Simulation summary

PBEsol on HSE06 geometries gives a C dangling bond (backed by three C, a C on a Si site of the top layer) (charge 0; spin moment 1 μB; 1.1 Å into the 4H-SiC from the interface at the Si face (0001) of 4H-SiC; nearest its centre are C at 0.0 Å, C at 1.6 Å and C at 1.6 Å) in a stack of SiO2 on the polar faces of 4H-SiC (model 4) (remark: atoms' shifts narrowly missed their lab check; one small model of the interface) an initial-state C 1s XPS shift produced by the defect at a single atomic site 0.0 Å from its center of 0.00 eV, an average initial-state C 1s BE shift due to the defect for 3 atoms 1.6 Å from its center of 0.16 eV, an average initial-state Si 2p BE shift due to the defect for 3 atoms 2.8 Å from its center of 0.10 eV, an initial-state C 1s XPS shift produced by the defect at a single atomic site 2.8 Å from its center of 0.03 eV, an average initial-state Si 2p BE shift due to the defect for 5 atoms 3.0 Å from its center of 0.05 eV and an initial-state Si 2p XPS shift produced by the defect at a single atomic site 3.1 Å from its center of 0.05 eV.